Calculated properties

r2SCAN+rVV10 gives the reaction Ru(dmbd)(CO)3 → Ru(dmbd)(CO)2* + CO (Ru(dmbd)(CO)3 = tricarbonyl(2,3-dimethylbutadiene)ruthenium) on bare amorphous HfO2 (1.19 nm² cell) (remark: one patch of a glass that a learned potential made) a Bader charge of the reacting O atom at the transition state of -1.32 e, a Bader charge of the reacting Ru atom at the transition state of 0.90 e and a Bader charge of the reacting C atom at the transition state of 0.93 e.